- Ti$_{3}$TaTl$_{2}$C$_{2}$ (space group P3m1), at 6 GPa: DFT-PBEsol volume 14.5 Å³ per atom
- FeCoAl (space group I4mm): DFT-PBEsol near-Fermi-level density of states (DOS, window half-width ≈ 0.2 eV) 0.653 states/eV per atom, mean Fermi speed 3.121 10⁵ m/s, spin polarization ratio near the Fermi energy -33.58 %, polycrystalline shear modulus in the Voigt-Reuss-Hill approximation 85.59 GPa, E$_{Hill}$ 219.2 GPa, single-crystal elastic constant C11 218.4 GPa
- cubic sodium niobate, at 8 GPa: v2-sregTM (remark: doubtful) harmonic mean of the directional hole effective masses 1.553 m_e
- SrB$_{2}$PbS$_{6}$ (space group R$\bar{3}$): MACE-MPA-0 (machine-learned potential) polycrystalline shear modulus in the Voigt-Reuss-Hill approximation 9.67 GPa, E$_{Hill}$ 26.47 GPa, single-crystal elastic constant C11 52.00 GPa, single-crystal elastic constant C12 27.45 GPa, single-crystal elastic constant C13 28.11 GPa, single-crystal elastic constant C33 36.67 GPa